Computed values

RPBE//rev-vdW-DF2 gives MeCpH adsorbed on Ru(0001) (MeCpH: 1-methylcyclopentadiene) (remark: the same calculation in rev-vdW-DF2 missed its lab check) an adsorption energy (negative if bound) of -0.67 eV and a formation energy (against CH4(g) and H2(g)) of 6.46 eV.